{"formula": "ZrN", "sg": "Fm-3m", "case": "C trapped at a vacancy of N, C next to 6 Zr, including the vacancy's formation, C taken from diamond, removed N referred to the pure element", "xc": "RPBE on rescaled r²SCAN geometries", "remark": "not checked against measurements", "solution energy E_sol excluding zero-point energy [eV]": 0.92}
{"formula": "nickel (Ni)", "sg": "Fm-3m", "case": "O at a vacancy trap site, FM order, CN(O–Ni) = 4, incl. E_f(vacancy), O2(g) reference", "xc": "r²SCAN on rescaled RPBE geometries", "remark": "not checked against measurements; this functional tends to overestimate metals' moments", "solution energy E_sol excluding zero-point energy [eV]": 0.68, "E_sol incl. RPBE ZPE [eV]": 0.69}